Simulation summary

| Crystal | System | Functional | Remark | ⁶⁷Zn quadrupole coupling C_Q (eQV_zz/h) [MHz] | Quadrupole asymmetry parameter η |
|---|---|---|---|---|---|
| melt-quenched amorphous InGaZnO4 (quench rate 3 K/ps) | Zn atom (bonded to 4 O; 2.19 Å from the defect) at interstitial H (charge -1; as a hydroxyl; nearest metals Zn at 2.2 Å, In at 2.6 Å, Ga at 2.6 Å, In at 2.7 Å and In at 2.8 Å) | r2SCAN meta-GGA | such values missed their lab check; a learned potential made the glass; metals trap two of the electrons, and in HSE06 such forms are almost never as stable as charge +1; includes a lasting rearrangement of the glass | 19.8 | 0.33 |